r2SCAN+rVV10 gives the reaction N-H* + Si2Cl6 → N-Si(SiCl3)Cl2* + HCl on amorphous Si₃N₄ with 4.3 NH₂ and 4.3 NH per 100 Å² of surface (lateral cell area: 1.16 nm²) (remark: not checked against measurements; its edge-sharing tetrahedra may be unusually reactive; one patch of a glass that a learned potential made; the adsorbed by-product has given its proton to another atom; the slab has a lower form) a reaction energy from the separated reactants to the adsorbed products of -1.23 eV and a ΔE_des (gaseous product) of 0.90 eV.
LAK on r2SCAN geometries gives an In atom (bonded to 6 O at 2.12 to 2.35 Å) in non-crystalline InGaZnO₄ formed by cooling at 270 kelvin per picosecond (melt-quench model no. 3, without defects) (remark: such values missed their lab check, which had only other elements; a learned potential made the glass; the sign means little, as η is near 1) a ¹¹⁵In quadrupolar coupling constant C_Q of 155 MHz.
RPA@PBEsol//r2SCAN+rVV10 predicts that OH on W(110) with one threefold-hollow O per two surface W atoms in a (2×1) arrangement (adsorbed without dissociation, 0.88/nm²) (remark: not checked against measurements) has an adsorption energy (negative if bound) of -3.88 eV.
r2SCAN on r2SCAN+rVV10 geometries gives an F atom (bonded to Al and Ru of the surface; one of 2 alike) of reacted SF6 (split into F3S (on Ru), 2 × F (on Al and Ru) and F (on Al)) on clean (110) surface of RuAl (θ = 1.00 nm⁻²) (remark: other products may be lower) a Bader charge on F in the ground state of -0.83 e, a Bader charge on F in the core-hole state, including the charge of the hole of -0.09 e, an adsorbate Bader electron gain in the core-hole state (overstates charge transfer) of 0.34 and a range of initial-state F 1s core-level shifts among like atoms (max − min) of 0.06 eV.
HSE06 + one-dimensional multiphonon theory predicts that a Cr atom occupying an In lattice site in cubic In₂O₃ (In site with O coordination number 6 and average bond distance 2.19 Å, supercell moment 2 μB for charge +1, 3 μB for charge 0, metastable atomic arrangement for charge 0) (remark: the host also self-traps holes; such values missed their lab check badly, and real capture can be far faster) has a direct NMP hole capture cross section, 300 K, charge state 0 of 4.3e-16 cm², a direct NMP hole capture cross section, 150 K, charge state 0 of 4e-16 cm², a direct NMP hole capture cross section, 450 K, charge state 0 of 5e-16 cm², a hole capture coefficient Cp at 300 K by direct multiphonon capture, initial charge state 0 of 2.2e-09 cm³/s and a local Arrhenius activation energy of the cross-section for capturing a hole at charge 0, near 300 K of 0.01 eV.
rev-vdW-DF2 gives the reaction AlHF2* → AlF2* + H* on Al/Co-terminated CoAl(110) (remark: this method missed its lab check) an energy barrier for the surface reaction from the adsorbed initial state of 0.02 eV and an apparent activation energy relative to the gas-phase reactant of -2.64 eV.
r2SCAN+rVV10 gives the band of the Si-O stretch of O bonded to Al and Si (mixed with the Al-O stretch of O bonded to Al and Si; one mode per cell) at the reacting site after the step O-H* + SiMe3(NMe2) → O-SiMe3* + HNMe2 on a-Al₂O₃ surface at a coverage of 7.2 OH/nm² (lateral cell size 1.1 nm²) (remark: such values missed their lab check in r2SCAN+rVV10; one small patch, and a learned potential made the glass; the product may have lower forms) a band position (harmonic approximation) of 1099 cm⁻¹ and a harmonic wavenumber after deuteration (H → D) of 1102 cm⁻¹.
r2SCAN+rVV10 predicts that tetrakis(dimethylamido)hafnium adsorbed on a full inhibitor layer of trimethoxy(propyl)silane (bound by Si(nPr)(OMe)3 → SiC5H13O2* + CH2O* + ½ H2; 2.0 per nm²) on pristine Mo(110) (lateral cell area: 1.54 nm²) (remark: not checked against measurements) has a molecular ΔE_ads (negative for binding) of -0.79 eV.
rev-vdW-DF2 gives the elementary step N₂H₄* → NH₂NH* + H* on F-covered Ir(111) with 13.6 preadsorbed F atoms per nm² (simulation cell of 1.03 nm² in the surface plane) (remark: this method missed its lab check on clean surfaces' barriers; any barrier to entering the layer is left out) an apparent activation energy relative to the gas-phase reactant of -2.18 eV.
hybrid DFT (HSE06) predicts that an Ir atom occupying a Hf lattice site in monoclinic HfO₂ (ground-state configuration in each charge state) (remark: the supercell may bias an open shell's anisotropy; not checked against measurements) has a lowest eigenvalue of the elastic dipole tensor in charge state 0 (positive for lattice expansion) of -9.2 eV, a median of the three elastic dipole tensor eigenvalues for the defect with charge 0 (positive when the crystal tends to expand) of -1.7 eV and a largest eigenvalue of the defect force-dipole tensor at charge 0 (positive when the defect expands the lattice) of 1.6 eV.
rev-vdW-DF2 predicts that the reaction HCOOH* → CHOH* + O* on Rh(211) precovered with 1.7 hfac per nm² (1.78 nm² cell, hfac: hexafluoroacetylacetonate) (remark: this method missed its lab check on clean surfaces' barriers; the search may have missed a lower arrangement of the layer) has an energy barrier for the surface reaction from the adsorbed initial state of 1.11 eV and a reverse barrier height, Eb,rev, from products at infinite separation on the surface of 1.00 eV.
DFT (r2SCAN) gives interstitial O in amorphous In-Ga oxide (In:Ga = 1:1) (at a site where it rests at charge 0 as a peroxide ion, with O bonded to Ga at 1.90 Å, In at 2.43 Å, and O bonded to In at 2.12 Å, In at 2.14 Å, Fermi level at the conduction band minimum, against ½O2) (remark: a learned potential made the glass; not checked against measurements, and a related check on crystals missed; one site in one model) an E_form, charge state 0 of 0.94 eV and an E_form, charge state -2 of -0.30 eV.